DFT results

1. Cu$_{2}$Te$_{3}$ [C2/m]: rev-vdW-DF2 ΔE$_{f}$ 0.00 eV atom⁻¹
2. RhAsSe [Pbca]: r2SCAN ΔE$_{f}$ -0.66 eV atom⁻¹
3. YAgHg$_{2}$F$_{8}$ [I-4m2]: r2SCAN ΔE$_{f}$ -2.47 eV atom⁻¹
4. Na$_{5}$InCl$_{8}$ [Cmmm]: r2SCAN ΔE$_{f}$ -1.91 eV atom⁻¹
5. LiCa$_{2}$Si$_{2}$ [C2/m]: r2SCAN ΔE$_{f}$ -0.48 eV atom⁻¹
6. HgBeTe2 [I-42d]: r2SCAN ΔE$_{f}$ -0.31 eV atom⁻¹
7. Hf$_{3}$Te$_{4}$ [P6$_{3}$/m]: r2SCAN ΔE$_{f}$ -0.88 eV atom⁻¹
8. Y$_{2}$Co$_{3}$P$_{4}$ [P-4m2]: r2SCAN ΔE$_{f}$ -1.04 eV atom⁻¹